{"compound": "Ba2SnSe3F2", "space_group": "Pnma", "method": "r2SCAN+rVV10", "n(Se 4p) per atom summed over filled states": 4.8, "normalized first moment of the occupied Se 4p projected density of states about the VBM [eV]": -1.42, "n(F 2p) per atom summed over filled states": 5.8, "normalized first moment of the occupied F 2p projected density of states about the VBM [eV]": -3.95}
{"compound": "Hf2PdAl", "space_group": "P4/nmm", "method": "DFT-r2SCAN", "n(Hf 5d) per atom summed over filled states": 3.0, "mean energy of the filled hafnium 5d states measured from the Fermi level [eV]": -1.89, "n(Pd 4d) per atom summed over filled states": 9.2, "mean energy of the filled palladium 4d states measured from the Fermi level [eV]": -3.85, "n(Al 3p) per atom summed over filled states": 2.4, "mean energy of the filled aluminum 3p states measured from the Fermi level [eV]": -2.79}
{"compound": "Na2Cu(SO4)2·6H2O", "space_group": "P21/c", "method": "r2SCAN+U", "n(Cu 3d) per atom summed over filled states": 9.2, "normalized first moment of the occupied Cu 3d projected density of states about the VBM [eV]": -2.92, "n(H 1s) per atom summed over filled states": 0.4, "normalized first moment of the occupied H 1s projected density of states about the VBM [eV]": -7.03, "n(S 3p) per atom summed over filled states": 1.2, "normalized first moment of the occupied S 3p projected density of states about the VBM [eV]": -5.87}
{"compound": "Y2InCl7 (yttrium indium chloride)", "space_group": "Pnma", "method": "r2SCAN+rVV10", "n(Y 4d) per atom summed over filled states": 1.6, "n(In 5s) per atom summed over filled states": 2.0, "normalized first moment of the occupied In 5s projected density of states about the VBM [eV]": -1.34, "n(In 5p) per atom summed over filled states": 0.6, "n(Cl 3p) per atom summed over filled states": 5.4, "normalized first moment of the occupied Cl 3p projected density of states about the VBM [eV]": -2.10}